Computed values

We ran DFT-PBEsol on the (110) surface of NbCuAl in I4mm (12.2 Å film) and found that its density of states within about 0.2 eV of the Fermi level is 0.553 states/eV per atom.

We ran DFT (LDA) on the (1 0 0) face of Mg5Zn4 in I4/mmm (film thickness 4.4 Å) and found that its density of states within about 0.2 eV of the Fermi level is 0.470 states/eV per atom.